Simulation summary

crystal	symmetry	system	method	remark	defect formation energy [eV]
NbW2MoS8	P-6m2	neutral W_i defect, 36-atom cell, from the pure elements	r2SCAN+rVV10	doubtful: the cells may differ in a second way, such as a distortion that only some of them made, so their differences needn't come from the stated change	3.28
RbKAl2F8	Cmmm	neutral V_F defect (site 3 of 3), 24-atom cell, from the pure elements	SevenNet-l3i5 (machine-learned potential)	-	5.99
GaAl6PAs6	Imm2	neutral Al vacancy (site 3 of 6), 28-atom cell, from the pure elements	PET-OMAD-S (machine-learned potential)	-	3.69
Mg3As2	P4_2/nmc	neutral V_Mg defect (site 3 of 3), 40-atom cell, Mg-rich	rSCAN	doubtful: it includes the strain energy of another functional's geometry	3.70
NaAg2	Fd-3m	neutral V_Na defect, 24-atom cell, Ag-rich	DFT (PBE)	-	0.79
Li	Fm-3m	neutral C interstitial, 36-atom cell, from the pure elements	PET-MAD-S 1.6 (machine-learned potential)	-	1.73
willemite-II Si3N4	-	neutral V_Si defect, 28-atom cell, N-rich	DFT (PBEsol)	doubtful: it includes the strain energy of another functional's geometry	8.16
YSc2In3N6	P3m1	neutral In vacancy (site 1 of 3), 36-atom cell, from the pure elements	DFT (PBE)	doubtful: it includes the strain energy of another functional's geometry	4.39
Rb2Sn2O3	R-3m	neutral V_Sn defect, 28-atom cell, from the pure elements	DFT (PBE)	-	3.62
KNaLi2Se2	P4mm	neutral Na_K defect, 24-atom cell, from the pure elements	AM05	doubtful: it includes the strain energy of another functional's geometry	0.19
Pb4SSeTe2	Pmm2	neutral Pb vacancy (site 3 of 4), 32-atom cell, from the pure elements	r2SCAN+rVV10	doubtful: it includes the strain energy of another functional's geometry	2.59
Zn5S3Se2	Cm	neutral V_S defect (site 3 of 3), 30-atom cell, from the pure elements	DFT (PBE)	doubtful: it includes the strain energy of another functional's geometry	3.12
GeSi3	Cm	neutral V_Si defect (site 1 of 9), 36-atom cell, Ge-rich	vdW-DF-cx	doubtful: it includes the strain energy of another functional's geometry	3.71
TaWMoSi6	Cm	neutral W_Si defect (next to 2 Mo, 5 Si and 3 Ta), 27-atom cell, from the pure elements	DFT (PBEsol)	-	3.12
Li2O	R-3m	neutral V_Li defect, under +1.6% of biaxial strain in the (111) plane, 24-atom cell, O-rich	MACE-MPA-0 (machine-learned potential)	-	-0.02
HfZrSi2O8	I-4m2	neutral O_i defect, 36-atom cell, from the pure elements	DFT (PBE)	-	2.54
LaPt2Si2	I4/mmm	neutral La_i defect, 25-atom cell, from the pure elements	DFT (PBEsol)	-	4.44
TiAl3O6	R3	neutral Al vacancy (site 1 of 3), 40-atom cell, from the pure elements	DFT (PBEsol)	-	0.72
HfZr2N3	P-3m1	neutral V_N defect (next to 3 Hf and 3 Zr), 24-atom cell, from the pure elements	PET-OMAD-S (machine-learned potential)	-	3.38
InGa3As4	Amm2	neutral V_Ga defect (site 2 of 2), 32-atom cell, from the pure elements	r2SCAN meta-GGA	-	3.71
TiNbAl6	C2/m	neutral H_i defect, 24-atom cell, from the pure elements	PET-OMat-S (machine-learned potential)	-	0.32
YCdInO4	R3m	neutral V_In defect, 28-atom cell, from the pure elements	MACE-MPA-0 (machine-learned potential)	-	7.19
TiW2HfSi4	Pmm2	neutral Ti-on-Hf antisite, 32-atom cell, from the pure elements	revPBE	doubtful: it includes the strain energy of another functional's geometry	-0.57
HfZrN2	P-6m2	neutral V_N defect, 36-atom cell, from the pure elements	PET-OMat-S (machine-learned potential)	-	3.43